Computed values

Crystal	Space group	Case	Method	Remark	Result
orthorhombic Au2BaSe4V (001) surface	I222, no. 23	slab thickness = 8.3 Å	r2SCAN	-	average nearest-neighbor distance ⟨dNN⟩ 2.509 Å; geometric slab thickness excluding atomic radii 7.121 Å; minimum atomic pair distance r_min 2.371 Å
orthorhombic BaFeO5Sr2 (010) surface	Immm, no. 71	slab thickness = 8.8 Å	r2SCAN	-	average nearest-neighbor distance ⟨dNN⟩ 2.108 Å; geometric slab thickness excluding atomic radii 8.294 Å; minimum atomic pair distance r_min 1.778 Å
tetragonal AsBaFMg (100) surface	P4/nmm, no. 129	slab thickness = 10.9 Å	HSE06	-	average nearest-neighbor distance ⟨dNN⟩ 2.586 Å; geometric slab thickness excluding atomic radii 8.817 Å; minimum atomic pair distance r_min 2.499 Å
hexagonal AuMg3Pd2Sc3 (10-10) surface	P-62m, no. 189	slab thickness = 12.4 Å	r2SCAN	-	average nearest-neighbor distance ⟨dNN⟩ 2.710 Å; geometric slab thickness excluding atomic radii 10.82 Å; minimum atomic pair distance r_min 2.634 Å
orthorhombic Ba3Cl2Sn (001) surface	Immm, no. 71	slab thickness = 13.7 Å	r2SCAN	-	average nearest-neighbor distance ⟨dNN⟩ 3.293 Å; geometric slab thickness excluding atomic radii 11.32 Å; minimum atomic pair distance r_min 3.208 Å
rock salt NpSb (001) surface	-	slab thickness = 9.2 Å	PBEsol	-	average nearest-neighbor distance ⟨dNN⟩ 3.013 Å; geometric slab thickness excluding atomic radii 6.379 Å; minimum atomic pair distance r_min 2.962 Å
monoclinic CrMo8W2 (100) surface	C2/m, no. 12	slab thickness = 7.6 Å	r2SCAN	-	average nearest-neighbor distance ⟨dNN⟩ 2.613 Å; geometric slab thickness excluding atomic radii 6.571 Å; minimum atomic pair distance r_min 2.573 Å
Ir8Ru	-	film with its surfaces parallel to the (110) planes, roughly 12 Å in thickness, a {100} face of the cubic parent, outermost iridium substituted with cobalt	PBEsol	-	average nearest-neighbor distance ⟨dNN⟩ 2.547 Å; out-of-plane distance between the outermost atoms 8.950 Å; separation between a replacement atom and the closest atom in the rest of the thin film 2.472 Å
orthorhombic Fe6NiPt5 (001) surface	Immm, no. 71	slab thickness = 16.9 Å	r2SCAN	-	average nearest-neighbor distance ⟨dNN⟩ 2.601 Å; geometric slab thickness excluding atomic radii 15.27 Å; minimum atomic pair distance r_min 2.548 Å
orthorhombic CrGe2 (001) surface	Pnma, no. 62	slab thickness = 12.3 Å	PBEsol	-	average nearest-neighbor distance ⟨dNN⟩ 2.482 Å; geometric slab thickness excluding atomic radii 10.70 Å; minimum atomic pair distance r_min 2.441 Å
Au3Sb2	Ibam	(010) surface, 5.7 Å film	r2SCAN	-	average nearest-neighbor distance ⟨dNN⟩ 2.729 Å; geometric slab thickness excluding atomic radii 3.405 Å; minimum atomic pair distance r_min 2.697 Å
orthorhombic InMgNi (010) surface	Pnma, no. 62	slab thickness = 10.7 Å	r2SCAN	-	average nearest-neighbor distance ⟨dNN⟩ 2.559 Å; geometric slab thickness excluding atomic radii 8.793 Å; minimum atomic pair distance r_min 2.519 Å
orthorhombic CMoW (100) surface	Pca2_1, no. 29	slab thickness = 12.1 Å	r2SCAN	-	average nearest-neighbor distance ⟨dNN⟩ 2.081 Å; geometric slab thickness excluding atomic radii 10.74 Å; minimum atomic pair distance r_min 2.024 Å
CaCu2O3	Pmmn	(100) surface, 4.1 Å film	r2SCAN	-	average nearest-neighbor distance ⟨dNN⟩ 1.902 Å; geometric slab thickness excluding atomic radii 2.159 Å; minimum atomic pair distance r_min 1.828 Å
Zn2GaPN4	I-4	(100) surface, 8.9 Å film	PBEsol	-	average nearest-neighbor distance ⟨dNN⟩ 1.762 Å; geometric slab thickness excluding atomic radii 8.610 Å; minimum atomic pair distance r_min 1.587 Å
hexagonal As2CuHf6 (10-10) surface	P-62m, no. 189	slab thickness = 6.3 Å	r2SCAN	-	average nearest-neighbor distance ⟨dNN⟩ 2.709 Å; geometric slab thickness excluding atomic radii 4.761 Å; minimum atomic pair distance r_min 2.629 Å
Cs2GeI4	I4/mmm	(100) surface, 11.6 Å film	HSE06	-	average nearest-neighbor distance ⟨dNN⟩ 3.179 Å; geometric slab thickness excluding atomic radii 9.291 Å; minimum atomic pair distance r_min 2.754 Å
monoclinic SSeSn	C2/m, no. 12	2D form, 2-layer stack	HSE06+D3	-	average nearest-neighbor distance ⟨dNN⟩ 2.608 Å; out-of-plane distance between the outermost atoms 9.480 Å; average layer spacing d_avg 6.282 Å
Pd2InAl	P4/mmm	(110) surface, 8.6 Å film	r2SCAN	-	average nearest-neighbor distance ⟨dNN⟩ 2.614 Å; geometric slab thickness excluding atomic radii 6.893 Å; minimum atomic pair distance r_min 2.498 Å
tetragonal Ba9In4 (101) surface	I4/m, no. 87	slab thickness = 16.2 Å	r2SCAN	-	average nearest-neighbor distance ⟨dNN⟩ 3.552 Å; geometric slab thickness excluding atomic radii 15.13 Å; minimum atomic pair distance r_min 3.417 Å
Cu4Zn3Al2	P-3m1	(10-10) surface, 14.3 Å film	r2SCAN	doubtful: the cells may differ in a second way, such as a distortion that only some of them made, so their differences needn't come from the stated change	average nearest-neighbor distance ⟨dNN⟩ 2.510 Å; geometric slab thickness excluding atomic radii 12.51 Å; minimum atomic pair distance r_min 2.457 Å
In2Sc3Se6	-	film with its surfaces parallel to the (010) planes, thickness ≈ 12 Å, indices referred to the ordered cell, Bi substituted for the outermost In	PBEsol	-	average nearest-neighbor distance ⟨dNN⟩ 2.655 Å; out-of-plane distance between the outermost atoms 9.840 Å; separation between a replacement atom and the closest atom in the rest of the thin film 2.816 Å
monoclinic S2Se2TaW	Cm, no. 8	2D form, 3-layer stack	r2SCAN+D3(BJ)	-	average nearest-neighbor distance ⟨dNN⟩ 2.462 Å; out-of-plane distance between the outermost atoms 15.75 Å; average layer spacing d_avg 6.257 Å
trigonal CTi2 (10-10) surface	P-3m1, no. 164	slab thickness = 10.5 Å	r2SCAN	-	average nearest-neighbor distance ⟨dNN⟩ 2.078 Å; geometric slab thickness excluding atomic radii 9.197 Å; minimum atomic pair distance r_min 2.012 Å
Ag3Cu	-	film with its surfaces parallel to the (0001) planes, thickness ~9 Å, Au replacing the outermost Ag atoms	PBEsol	-	average nearest-neighbor distance ⟨dNN⟩ 2.744 Å; out-of-plane distance between the outermost atoms 6.856 Å; separation between a replacement atom and the closest atom in the rest of the thin film 2.755 Å
triclinic AsCuO4Pb (010) surface	P-1, no. 2	slab thickness = 11.4 Å	r2SCAN	-	average nearest-neighbor distance ⟨dNN⟩ 1.807 Å; geometric slab thickness excluding atomic radii 10.01 Å; minimum atomic pair distance r_min 1.665 Å
Mg3Y3CuSi2	P-62m	(10-10) surface, 6.2 Å film	r2SCAN	-	average nearest-neighbor distance ⟨dNN⟩ 2.771 Å; geometric slab thickness excluding atomic radii 5.022 Å; minimum atomic pair distance r_min 2.685 Å
orthorhombic Ag2IrZn8 (001) surface	Immm, no. 71	slab thickness = 11.4 Å	r2SCAN	-	average nearest-neighbor distance ⟨dNN⟩ 2.569 Å; geometric slab thickness excluding atomic radii 10.30 Å; minimum atomic pair distance r_min 2.530 Å
tetragonal O4WZr (110) surface	I4_1/amd, no. 141	slab thickness = 5.2 Å	r2SCAN	-	average nearest-neighbor distance ⟨dNN⟩ 1.991 Å; geometric slab thickness excluding atomic radii 3.396 Å; minimum atomic pair distance r_min 1.971 Å
monoclinic CsTe2Ti (001) surface	C2/c, no. 15	slab thickness = 8.8 Å	HSE06	-	average nearest-neighbor distance ⟨dNN⟩ 2.953 Å; geometric slab thickness excluding atomic radii 7.660 Å; minimum atomic pair distance r_min 2.518 Å
trigonal IrMgO6Sr (11-20) surface	P312, no. 149	slab thickness = 5.2 Å	r2SCAN	-	average nearest-neighbor distance ⟨dNN⟩ 1.923 Å; geometric slab thickness excluding atomic radii 6.279 Å; minimum atomic pair distance r_min 1.714 Å
triclinic AsS2Tl	P-1, no. 2	2D form, 2-layer stack	r2SCAN+rVV10	-	average nearest-neighbor distance ⟨dNN⟩ 2.432 Å; out-of-plane distance between the outermost atoms 9.048 Å; average layer spacing d_avg 5.696 Å